DFT results

| formula | space group | system | theory | remark | result |
|---|---|---|---|---|---|
| ZrTi3NbN5 | I4mm | +3% biaxial strain in the (001) plane | PET-OMat-S (machine-learned potential) | - | mean atomic volume 11 Å³/atom |
| tetragonal CoNi3Ge2Si2 | P4mm | - | DFT-PBEsol | - | formation energy -0.4 eV atom⁻¹ |
| BaCuF4 | Cmc21 | -1% uniaxial strain along [100] | DFT-PBEsol | doubtful | uniaxial stress (tension positive) -0.505 GPa |
| trigonal MoNbCN | P3m1 | - | DFT-PBEsol | - | D(E) averaged from about 0.2 eV below to about 0.2 eV above E_F 0.190 states/eV per atom; average band velocity magnitude at E_F 3.587 10⁵ m/s |
| monoclinic LiZnGa2 | P2/m | cell parameters taken from LiCdGa2 | DFT (r2SCAN) | - | average nearest-neighbor distance at the 12-coordinate Zn site 2.922 angstrom |
| orthorhombic PIN | Amm2 | -2% biaxial strain parallel to (100) | DFT (LDA) | - | calculated band-gap energy 2.6 eV |
| cubic Fe4Co3Pd | Im-3m | -1.5% [111] uniaxial strain | SevenNet-l3i5 (machine-learned potential) | - | energy relative to the unstrained structure 1.763 meV atom⁻¹; uniaxial stress (tension positive) -3.030 GPa |
| cubic LiAg2Al | Fm-3m | - | DFT-PBEsol | - | D(E) averaged from about 0.2 eV below to about 0.2 eV above E_F 0.268 states/eV per atom; average band velocity magnitude at E_F 12.22 10⁵ m/s; direction-averaged Drude plasma frequency 8.424 eV; directionally averaged resistivity–mean free path product 8.636 10⁻¹⁶ Ω m² |